Nb9VO25 in I-4, interstitial Li by r2SCAN meta-GGA (remark: may include the filling of a band) → binding energy of a single interstitial Li atom 2.11 eV, intercalation voltage for one added Li atom 2.11 V
VNbO₅ in Pnma, interstitial lithium (Liᵢ) by r2SCAN meta-GGA (remark: may include the filling of a band) → binding energy of a single interstitial Li atom 2.34 eV, intercalation voltage for one added Li atom 2.34 V
zeta-V₂O₅ in C2/m, interstitial lithium (Liᵢ) by r2SCAN meta-GGA (remark: may include the filling of a band) → binding energy of a single interstitial Li atom 4.00 eV, intercalation voltage for one added Li atom 4.00 V